DFT results

* PtGeS [Pca2_1]: HSE06 hybrid DFT net magnetic moment μ 0.0 μB per atom
* Cd4Te2SeS [I-42m]: strained cells' levels (r2SCAN, without spin-orbit coupling) hole deformation potential Ξh 1.9 eV
* Y3PdO [Cmcm]: r2SCAN, harmonic lowest zone-centre optical mode frequency calculated with r2SCAN (negative if imaginary) 66 1/cm, highest q = 0 phonon frequency from the analytic part of the r2SCAN dynamical matrix 302 1/cm, ω_min at cell-doubling q-points (r2SCAN, negative if imaginary) 8 1/cm, frequency of the most unstable phonon mode from r2SCAN (negative, or 0 if all modes are stable) 0 1/cm, maximum phonon frequency (r2SCAN) 324 1/cm, average phonon frequency (r2SCAN) 152 1/cm
* MgMnZr2O6 [R3]: HSE06 hybrid DFT calculated energy gap 4.6 eV
* Cd4GeSe6 [Cc]: r2SCAN meta-GGA theoretical density 5.54 g/cm3, decomposition energy (negative if stable) 8 meV/atom, cohesive energy of the solid 2.75 eV per atom [experiment: density = 5.57 g/cm³ (monoclinic, directly measured density)]
* Y2MnFeO6 [P21/c]: r2SCAN+U EFM − E_min (minimum over collinear and non-collinear orders) 80 meV per magnetic atom
* Al2Si2O7 [C2/c]: r2SCAN meta-GGA net magnetic moment μ 0.0 μB per atom
* GeIrS(100) slab [P2_1/c]: r2SCAN meta-GGA surface energy 0.8 J/m2
* MgNi2Sn2 [Pmmn], (010) surface, no spin: r2SCAN meta-GGA surface energy 1.0 J/m2
* La6Ga11TaO28 [C2]: r2SCAN meta-GGA E_form -2.8 eV per atom
* Cu2MgSiS4 [Pmn2_1]: r2SCANh static dielectric constant ε0 8
* Sr2Ru3O10(100) slab [C2]: r2SCAN meta-GGA ionization energy 4.2 eV
* La2Ti2O7 [P2_1]: HSE06 hybrid DFT net magnetic moment μ 0.0 μB per atom
* Ca3Ni2Sn7 [Cmmm]: DFT (PBEsol) modulus of rigidity 22 GPa, elastic modulus (E) 60 GPa
* SbAsS3 [Pnma]: HSE06+D3 net magnetic moment μ 0.0 μB per atom
* Ba4Ta25O40 [P2/m]: r2SCAN meta-GGA E_form -2.7 eV per atom
* SrIn2As2 [P6_3/mmc]: HSE06 hybrid DFT calculated energy gap 0.3 eV
* WZnAl2 [I4/mmm]: r2SCAN meta-GGA modulus of rigidity 120 GPa, elastic modulus (E) 290 GPa
* Zn3BeS4 [I-42m]: r2SCANh ε∞ 5.13, frequency of the lowest-lying optic mode at the zone centre 106 1/cm, highest optical phonon frequency for q → 0 including the nonanalytic term 555 1/cm
* InSn2Br5 [I4/mcm], (001) surface: r2SCAN+rVV10 surface energy 0.2 J/m2
* SrSCl [Immm]: r2SCAN's bands fitted to HSE06's (with spin-orbit coupling) band gap used in the calculation (HSE06 with spin-orbit coupling) 3.18 eV
* wurtzite-derived MgGeN2, temperature: 300, mass of: Mg, mass: 72.6: Boltzmann equation in r2SCAN, with Mg's mass set to 72.6 wave-like tunneling fraction of the lattice thermal conductivity at 300 K from the Boltzmann transport equation in r2SCAN with the mass of one element altered 0.41 %, four-phonon contribution to the total scattering rate of heat-carrying phonons at 300 K with one element's mass modified (BTE, r2SCAN) 2.6 %, Λ50 at 300 K (phonon BTE, r2SCAN, mass of one element changed) 326.4 nm, a-axis lattice thermal conductivity κ_lat at 300 K with mass substitution on one element (r2SCAN, phonon BTE) 50.02 W m-1 K-1, b-axis lattice thermal conductivity at 300 K (BTE, r2SCAN) with the atomic mass of one element changed 51.57 W m-1 K-1, κL along c at 300 K (r2SCAN BTE, mass of one atomic species changed) 53.15 W m-1 K-1
* Ti2V2C3 [C2/m]: r2SCAN meta-GGA intrinsic resistivity at 300 K 19 uOhm cm
* Cu3AsSe3S [Cm], gap: HSE06, wavelength: 193, period: 100, width: 30, height: 150: an index that was given by hand (remark: with an index that was given by hand) wire-grid polarizer extinction ratio at 193 nm 23.4 dB, optical transmission through the wire-grid polarizer (WGP) at 193 nm 31 %, refractive index n of the film at 193 nm 1.95, film extinction coefficient at 193 nm 2.30
* Mg4TeSe3 [R3m]: r2SCAN meta-GGA theoretical density 3.42 g/cm3, decomposition energy (negative if stable) 24 meV/atom, cohesive energy of the solid 3.43 eV per atom
* Ce5Ti2O12(310) slab [C2/m]: r2SCAN meta-GGA E_vac − EF 3.4 eV
* BiMg2O2(PO4) [Pnma]: r2SCAN meta-GGA ε∞ 3.31, frequency of the lowest-lying optic mode at the zone centre 43 1/cm, highest optical phonon frequency for q → 0 including the nonanalytic term 1149 1/cm
* ZnGaPS(01-15) slab [R3m]: r2SCAN meta-GGA (remark: may be polar) surface energy 1.0 J/m2
* wurtzite MgSe [P63mc]: strained cells' levels (r2SCAN, without spin-orbit coupling) deformation potential Ξ of the conduction band 3.3 eV
* Ba2BiTaO6 [C2/m]: r2SCAN meta-GGA (remark: without LO-TO splitting) top zone-centre optical mode 774 1/cm
* Ba3Ge2As4 [P2_1/c]: r2SCAN+rVV10 E_form -1.0 eV per atom
* Mo3N2 [R-3m]: r2SCAN meta-GGA electric field gradient Vzz at the N site 0.60 10²¹ V/m², field-gradient asymmetry (Vxx − Vyy)/Vzz at the N nucleus 0.00, position of the highest-frequency N-14 NQR line 0.223 MHz